Computed values

amorphous SiO2 terminated with free OH groups at 1.4 per nm², etch step (*O)2SiF2 + HF(g) + HF(g) → (*O)SiF3 + *OH + HF(g) (HF breaking the Si-O back bond, with a second HF as the proton's relay; once the site has reacted with 1 HF), 1.45 nm² slab cell, reaction at the Si with starting bonds of 1.58 and 1.58 Å to F and 1.59 and 1.61 Å to O, of which the 1.59 Å one is cleaved
functional: r2SCAN+rVV10
remark: one patch of a glass that a learned potential made; one site of one small amorphous model; other bonds change too; the product has a lower form; the surface is metastable, as it has a lower form
E_HOMO of the reacted slab (E_vac = 0, any gas product removed): -7.61 eV
position of the slab's lowest empty electronic level after the step and loss of any gaseous product (vacuum level set to zero): -1.96 eV
Δμ_⊥ per cell (outward positive, post-step minus pre-step surface, any gas product gone): 0.05 e Å

H-covered 4H-SiC(0001) with one adatom bound to each topmost Si, etch step (*C)SiH3 → *CH + SiH2(g) (SiH2 leaving; once the site has reacted with 2 H2), 0.98 nm² supercell
functional: r2SCAN+rVV10
remark: on the hexagonally stacked one of this polytype's two terraces
slab HOMO energy vs. vacuum before the reaction step: -6.03 eV
position of the slab's lowest empty level prior to reaction, with the vacuum level set to zero: -3.22 eV